{"formula": "amorphous Al2O3 with 7.2 OH per nm²", "case": "band of the O-H stretch of OH bonded to Al (the lower in wavenumber of 2 such; one mode per cell) at the reacting site before the step O-H* + HfCl4 → O-HfCl3* + HCl, 1.1 nm² cell", "xc": "r²SCAN+rVV10", "remark": "one small patch, and a learned potential made the glass; other bonds also changed, which the equation doesn't show", "bond length averaged over the stretching bonds [angstrom]": 0.959, "Cartesian spring constant between the bonded atoms along the internuclear axis [eV/Å²]": 50.9}
{"formula": "clean GaN(10-10)", "case": "ordered monolayer of the sulfonic acid C10H5F17O3S (R-SO3H → RSO3* + H*, R = 1H,1H,2H,2H-perfluorodecyl, H* on a surface anion), molecules packed at 2.43 per nm², 2 to a cell", "xc": "rev-vdW-DF2", "N_gauche in the tails [per cell]": 1, "mean number of surface anchoring bonds [per molecule]": 2, "average adsorbate–substrate bond length d(O–Ga) [angstrom]": 2.01}
{"formula": "gaseous VCl3(OSiMe3)⁻", "case": "triplet, anion of: trichloro(trimethylsiloxo)vanadium", "xc": "ωB97X-D3(BJ)", "shortest center-to-ligand V-Cl distance [angstrom]": 2.258, "longest center-to-ligand V–Cl distance [angstrom]": 2.265, "r(V-O) [angstrom]": 1.813, "minimum Cl-V-Cl angle [degrees]": 108, "widest Cl–V–Cl angle [degrees]": 111, "smallest chlorine–vanadium–oxygen angle [degrees]": 107}
{"formula": "monoclinic (P21/c) Hf0.5Zr0.5O2 with Mg on 6.25% of the cation sites and W on 6.25% of the cation sites", "case": "stress-free, one quasi-random Hf14Zr14Mg2W2O64 cell", "xc": "r²SCAN", "remark": "not checked against measurements", "min(apc, bpc, cpc) [angstrom]": 5.118, "pseudocubic lattice parameter bpc, with apc ≤ bpc ≤ cpc [angstrom]": 5.176, "longest pseudocubic lattice parameter [angstrom]": 5.300}
{"formula": "surface reaction Si2H6(ads) → 2 SiH3(ads) on Co/Si-terminated CoSi(100) with 3.4 CO per nm² coadsorbed", "case": "slab area 1.17 × 10⁻¹⁴ cm² per cell", "xc": "optB88-vdW//rev-vdW-DF2", "remark": "not checked against measurements; it may split as it lands", "reaction energy for separately adsorbed reactants and products [eV]": -0.26}
{"formula": "rhombohedral LaAlO3", "sg": "R-3c", "case": "Co on Al's site, net spin 0 μB at charge 0 and 1 μB at charge -1, in a metastable form at charge -1", "xc": "DD-r²SCAN", "remark": "a lower electronic state was found", "configuration coordinate displacement ΔQ for the 0/-1 transition [amu^½ Å]": 1.83, "peak atomic displacement for the 0/-1 charge-state pair [angstrom]": 0.13}
{"formula": "otherwise H-terminated Si(110)", "case": "band of the umbrella of GeH3 bonded to Ge (mixed with the umbrella of GeH3 bonded to Si; one mode per cell) at the reacting site after the step Ge2H6(g) → GeH3* + GeH3* (at two bonded surface atoms (bare Si and bare Ge)), computational cell 1.3 nm² in area", "xc": "rev-vdW-DF2", "remark": "not checked against measurements; the product may have lower forms", "infrared band strength per cell for out-of-plane polarisation [km/mol]": 8.0}
{"formula": "a shorted capacitor of polar (Pca21) Hf0.5Zr0.5O2 (001) between Ta-ended TaN(111) electrodes", "case": "8 cation planes thick, ordered alloy, rock-salt TaN strained to fit the film, abrupt single-domain model, polarization counted from cubic fluorite, with 1/2 F added for each outermost cation at its top interface, polarized away from the top interface", "xc": "spin-polarized r²SCAN+rVV10 on geometries relaxed without spin", "remark": "not checked against measurements; an electrode reconstructed; an electrode reconstructed in the reference capacitor; includes any change in the interface's reconstruction", "energy change from the stoichiometric interface (relative to F2 at 0 K, uncorrected) [eV per F added]": -4.29}
{"formula": "BN", "sg": "F-43m", "case": "interstitial H at the perfect screw dislocation, b = 1/2⟨110⟩, ξ ∥ ⟨110⟩, lowest-energy core among those found, 10.2 Å of line per defect", "xc": "dielectric-dependent r²SCAN hybrid on r²SCAN geometries", "remark": "the same calculation in r2SCAN missed its lab check in Si", "Eb to the dislocation (q = +1, Eb > 0 attractive) [eV]": 2.92}
{"formula": "interstitial N at the (112)[1-10] symmetric tilt grain boundary in θ-CuAl2", "case": "one solute atom per 0.83 nm²", "xc": "GGA-PBEsol", "remark": "not checked against measurements; it's nearly two separate defects in one place", "ΔE_seg for the preferred segregation site, vs an interstitial site in bulk CuAl2 (<0 = bound) [eV]": -0.13}
{"formula": "clean β-Mo2N(001)", "case": "etch step *NH2 + *NH → *N + NH3(g) (NH3 forming from NH2 and a neighbouring NH; once the site has reacted with 3 HCl), periodic surface cell, 1.44 nm² in area", "xc": "transition-state theory on rev-vdW-DF2//r²SCAN+rVV10", "remark": "not checked against measurements; its electronic state is in doubt; r2SCAN+rVV10's magnetism here may be an artefact; the initial surface may have a lower form; the surface is metastable, as it has a lower form", "log10 of the first-order rate constant k (s⁻¹) for crossing the barrier at 25 °C": -14.3, "log10 of the first-order rate constant k (s⁻¹) for crossing the barrier at 250 °C": -2.3, "log10 of the first-order rate constant k (s⁻¹) for crossing the barrier at 600 °C": 4.1}
{"formula": "CO2 adsorbed on Rh(100)", "xc": "rev-vdW-DF2", "remark": "this method missed its lab check", "adsorption energy (negative values indicate binding) [eV]": -0.43, "formation energy E_f with respect to gaseous H2O, CH4 and H2 [eV]": 1.55}
{"formula": "clean Co(0001)", "case": "surface Co atom (bonded to H and 9 Co; level with the adsorbate-free surface's top heavy atom; one of 3 alike) beside reacted AlHMe2 (split into CH3Al (on Co), H (on Co) and CH3 (on Co)), θ = 1.19 nm⁻²", "xc": "RPBE ΔSCF on r²SCAN+rVV10 geometries", "remark": "its lab check passed, but had no case like this; other products may be lower; about the mean of a spin-split line", "Co 2p3/2 core-level shift with respect to the substrate line [eV]": -0.13}
{"formula": "Re monomer on bare MgO(100)", "xc": "GGA-PBEsol", "remark": "the same calculation in r2SCAN+rVV10 missed its lab check on metal adatoms", "adatom binding energy relative to the free atom (negative = bound) [eV]": -1.241}
{"formula": "amorphous In-Ga oxide (In:Ga = 1:5)", "case": "O atom (bonded to 3 Ga; 3.07 Å from the defect) at an O vacancy holding one H (charge -1; as H on metal; the missing O was bonded to 3 Ga; nearest metals Ga at 1.6 Å, Ga at 1.8 Å, Ga at 2.5 Å, Ga at 3.4 Å and Ga at 3.6 Å)", "xc": "LAK on r²SCAN geometries", "remark": "such values missed their lab check; a learned potential made the glass; metals trap two of the electrons, and in HSE06 such forms are almost never as stable as charge +1", "¹⁷O NMR quadrupolar coupling parameter C_Q [MHz]": 4.54}
{"formula": "amorphous oxide with a metal composition of In:Ga:Zn = 10:1:1", "case": "In atom (with a share of the trapped electrons; neighbours O at 2.19, 2.19, 2.20 and 2.24 Å; nearest metal In at 3.01 Å; 2.76 Å from the defect) at interstitial H (charge -1; as a hydroxyl; nearest metals Ga at 2.7 Å, Zn at 2.7 Å, In at 2.8 Å, In at 3.0 Å and In at 3.2 Å)", "xc": "r²SCAN", "remark": "a learned potential made the glass; it may ionize in a larger cell; metals trap two of the electrons, and in HSE06 such forms are almost never as stable as charge +1; includes a lasting rearrangement of the glass", "change in s-orbital occupation in the atomic sphere relative to the same atom in the defect-free structure": 0.12}
{"formula": "hexagonal MoTe2", "case": "substitutional Er impurity at the Mo site (ErMo)", "xc": "r²SCAN+rVV10", "shortest Er–Te separation, defect charge 0 [angstrom]": 2.89, "distance of the Er atom from the lattice site, charge 0 [angstrom]": 0.03, "shortest Er–Te separation, defect charge -2 [angstrom]": 2.89, "distance of the Er atom from the lattice site, charge -2 [angstrom]": 0.07, "shortest Er–Te separation, defect charge -3 [angstrom]": 2.88, "distance of the Er atom from the lattice site, charge -3 [angstrom]": 0.00}
{"formula": "β-SiC", "case": "substitutional B impurity at the C site neighboring a substitutional B impurity at the C site (BC–BC), 3C polytype, charge +1, spin 1/2, about Cs symmetry, nucleus: C with 4 Si at 1.85 to 1.89 Å, 3.01 Å from the atom with the most spin", "xc": "PBEsol on HSE06 geometries", "remark": "probably depends on the cell's size", "¹³C Fermi contact term a [MHz]": 3.07, "dipolar part of the ¹³C hyperfine interaction, (A∥ − A_iso)/2 [MHz]": 3.16, "site spin magnetisation (Voronoi-cell integration) [electrons]": 0.029}
{"formula": "gaseous CoCp(CO)(thf)", "case": "name: carbonyl(cyclopentadienyl)(tetrahydrofuran)cobalt", "xc": "binary-encounter-Bethe (BEB) theory on Hartree-Fock orbitals with an ωB97M-V threshold", "remark": "not checked against measurements; its ionization threshold is unsure; a ground state's spin is unsure", "total electron impact ionisation cross-section at 8 eV [Å²]": 0.385, "total electron impact ionisation cross-section at 10 eV [Å²]": 1.28, "total electron impact ionisation cross-section at 12 eV [Å²]": 2.22, "total electron impact ionisation cross-section at 15 eV [Å²]": 3.95, "total electron impact ionisation cross-section at 20 eV [Å²]": 8.56, "total electron impact ionisation cross-section at 30 eV [Å²]": 16.6}
{"formula": "Cl-terminated Si0.5Ge0.5(100)-(2×1) (one Cl per dimer atom)", "case": "C atom (in C2H6Ga; bonded to 3 H and Ga; one of 2 alike) of reacted GaMe3 (split into C2H6ClGa (with Cl from the slab, on Cl) and CH3 (on Ge)), θ = 0.82 nm⁻²", "xc": "r²SCAN ΔSCF on r²SCAN+rVV10 geometries", "remark": "not checked against measurements; one random arrangement of the alloy; other products may be lower", "shift in carbon 1s binding energy from that of carbon bonded to 3 H and Ga in trimethylgallium vapour [eV]": -0.48, "initial-state C 1s CLS vs. C bonded to 3 H and Ga in gas-phase GaMe3 [eV]": 1.04, "final-state (screening) contribution to the C 1s core-level shift relative to C bonded to 3 H and Ga in gaseous GaMe3 [eV]": -1.52}
{"formula": "clean Ge(001)-(2×1) apart from the reaction site", "case": "reaction SH* → S* + H* (decomposition of an adsorbed fragment; the group's H moves to a surface Ge atom that is two bonds from its site, and its S atom bonds to a surface Ge atom that is bonded to its site) at the two atoms of one dimer (Ge-SH and Ge-H), slab model with a 2.56 nm² lateral cell", "xc": "HSE06-D3(BJ)//r²SCAN+rVV10", "remark": "not checked against measurements", "E_rxn [eV]": 0.06}
{"formula": "baddeleyite-type HfO2", "case": "P in an interstitial position (P_i), q = +3, without phonon-carrier scattering, orientational average", "xc": "HSE06 (partly with r²SCAN force constants) + T-matrix and Boltzmann transport", "remark": "the same calculation in r2SCAN missed its lab check on dopants that give free carriers; the defect's scattering is probably a little low; the host's anharmonic force constants fit less well than usual", "kL (300 K, defect conc. 1e17 cm⁻³) [W/(m·K)]": 13.0, "kL (300 K, defect conc. 1e18 cm⁻³) [W/(m·K)]": 13.0, "lattice thermal conductivity at room temperature for a defect concentration of 1 × 10¹⁹ cm⁻³ [W/(m·K)]": 12.5, "κL at room temperature with 1 × 10²⁰ defects/cm³ [W/(m·K)]": 9.65, "lattice thermal conductivity (LTC) with 1 × 10^21 defects/cm^3 at room temperature [W/(m·K)]": 4.86}
{"formula": "a-In-Zn-O (cation ratio In:Zn = 5:1)", "case": "O atom (neighbours In at 2.06 Å (which has 5 O), Zn at 2.07 Å (4 O), In at 2.22 Å (6 O), In at 2.26 Å (5 O); 2.63 Å from the defect) at interstitial H (charge -1; as H on metal; nearest metals In at 1.8 Å, In at 2.3 Å, In at 2.5 Å, In at 3.1 Å and In at 3.1 Å)", "xc": "r²SCAN", "remark": "not checked against measurements; a learned potential made the glass; usually not the lowest form at this charge; includes a lasting rearrangement of the glass; without the cell's charged background, about 0.2 eV higher per unit of positive charge; with the core hole its sign may differ", "initial-state O 1s core-level binding energy shift relative to the O average in the defect-free film [eV]": -0.06, "O 1s BE shift (initial state only, same atom, defective minus pristine) [eV]": -0.30}
{"formula": "HfSi(210) surface reaction SiHF2* → SiF2* + H* (Si-terminated slab, cell edges b < c < a)", "xc": "harmonic transition-state theory on r²SCAN+rVV10//rev-vdW-DF2", "remark": "the same calculation in rev-vdW-DF2 missed its lab check on barriers", "log₁₀ of the forward rate constant kf (s⁻¹) at 200 °C": 10.7, "log₁₀ of the forward rate constant kf (s⁻¹) at 300 °C": 11.1, "log₁₀ of the forward rate constant kf (s⁻¹) at 400 °C": 11.4, "log10(k_rev/s⁻¹) at 300 °C, per site at unit coverages": 11.8}